DFT results

ordered Sc0.25In0.5Al0.25N (No. 25) was studied in MS-PBEl, where its CBM effective mass equals 0.15 m_0.
TaNi2Ga (No. 123) was studied in DFT-PBEsol, where its direction-averaged ρλ equals 7.128 10⁻¹⁶ Ω m², its ρ0λ within the basal plane equals 6.018 10⁻¹⁶ Ω m², its c-axis resistivity–mean free path product equals 11.30 10⁻¹⁶ Ω m², its Poisson's ratio (Hill) equals 0.343, its longitudinal sound velocity vl (polycrystalline) equals 5.021 km s⁻¹ and its transverse acoustic velocity vT in polycrystalline form equals 2.457 km s⁻¹.
Within DFT-PBEsol, TiTaCu2 (P-6m2) is found to have a c-axis resistivity–mean free path product of 8.995 10⁻¹⁶ Ω m².
LiZn2AlS4 (No. 121) was studied in PET-MAD-S 1.6+D3(BJ) (machine-learned potential) (remark: without LO-TO splitting), where its top zone-centre optical mode equals 438 cm^-1.
SrCa5O6 (No. 12) was studied in DFT-PBEsol (remark: without LO-TO splitting), where its top zone-centre optical mode equals 468 cm^-1.
MgHfIrIn (No. 216) was studied in SevenNet-0 (machine-learned potential), where its lowest optical phonon frequency at Γ (imaginary shown as negative) equals 40.57 cm^-1.
BaEu4Y (P4/mmm) (on the lattice of BaEu4Ca) was studied in DFT-PBEsol, where its lowest optical phonon frequency at Γ (imaginary shown as negative) equals 32.36 cm^-1.
LiHg2BSe4 (No. 82) was studied in DFT-HSE06, where its volume per atom equals 23.0 Å³/atom.
Within SCAN, ordered Mg0.25Zn0.75S0.25Te0.75 (No. 25) (remark: doubtful: it includes the strain energy of another functional's geometry) is found to have an E_f of -0.72 eV atom⁻¹.
ordered Ba0.5Sr0.5Cu2O2 (No. 119) was studied in DFT-PBEsol, where its mass per unit volume equals 5.913 g/cm^3, its mean nearest-neighbour distance equals 1.965 angstrom, its lattice constant a equals 5.561 angstrom, its mean nearest-neighbour (NN) distance of barium for a coordination number of 6 equals 2.716 angstrom and its mean nearest-neighbour (NN) distance of strontium for a coordination number of 6 equals 2.666 angstrom.
TaPd (No. 129) was studied in EAM (force field) (remark: doubtful: it relaxed to a cell whose proportions differ from the given one's by over 8%), where its volume per atom equals 17.1 Å³/atom.
Co4Si (No. 87) (-1.5% axial strain along [001] at fixed cross-section) was studied in DFT-PBEsol (remark: without LO-TO splitting), where its top zone-centre optical mode equals 341 cm^-1.